N₂Sc₂Zr (R-3m) | r2SCAN+rVV10 | computed band gap: 0.00 eV
VSi2O6 (P-1) | r²SCAN (remark: the magnetic order is undecided) | net moment: 0.11 μB per atom
AlF₈Nb (P-1) | optB86b-vdW | volume: 13.3 Å³ per atom
LaN₅Ti₃V (Pmmn) | PBEsol | shear modulus: 126 GPa | Young's modulus: 322 GPa
BCdCu₁₄Hg₆In₁₃S₃₅ (P1) | r2SCANh | volume: 21.6 Å³ per atom
HfO₄Zr (I4₁/a) | HSE06 | computed band gap: 5.98 eV
Nb₂ScTc₂ (I4/mmm) | r²SCAN | net moment: 0.00 μB per atom
La4Nb6O19 (I222) | r²SCAN | energy of formation: -3.20 eV per atom
Na₃O₁₄V₅ (P1) | r²SCAN | net moment: 0.00 μB per atom
AlPt₂Zn (P4/mmm) | r2SCAN+rVV10 | density: 14.19 g/cm³ | energy above competing phases: 17 meV/atom | cohesive energy: 5.27 eV/atom | states at Fermi level: 0.22 per eV per atom
GeTe₅Zn₄ (I-4) | a fit to the RPA's screening (on r2SCAN's bands) | inverse range of the screening: 1.15 Å⁻¹
KCuAu6 (C2/m) | r²SCAN | net moment: 0.00 μB per atom
AlHfNi (P-62m) | r²SCAN | energy of formation: -0.67 eV per atom
Hf₂O₆Ti(001) surface (P2₁2₁2₁) | r²SCAN | surface energy: 0.97 J/m²
AlCaNdO₄ (Cmmm) | HSE06 (remark: 4f levels left out) | computed least direct gap: 4.71 eV
CsTi3O6 (Cm), (010) surface | r²SCAN | surface energy: 0.82 J/m²
CsCuNiP₂ (I-4m2) | r²SCAN | shear modulus: 25 GPa | Young's modulus: 63 GPa
As₂Ca₄GaLiTe₃ (P2/m) | HSE06 | computed least direct gap: 0.96 eV | computed band gap with spin-orbit coupling: 0.77 eV
TiPt5Ga (P4/mmm) | r²SCAN | density: 16.53 g/cm³ | energy above competing phases: -11 meV/atom | cohesive energy: 5.91 eV/atom | states at Fermi level: 0.34 per eV per atom
As₈Sc₇Zr (Fm-3m) | r²SCAN | energy of formation: -1.57 eV per atom
CNaY (I4/mmm) | r²SCAN | volume: 23.0 Å³ per atom
Ba₃₂Ga₁₂O (P-1) | r2SCAN+rVV10 | energy of formation: -0.38 eV per atom
Cr₄KNiS₈(40-1) surface (C2/m) | r²SCAN | work function: 5.32 eV
C₆Pb₂Zr₇ (R-3m) | r²SCAN | energy of formation: -0.84 eV per atom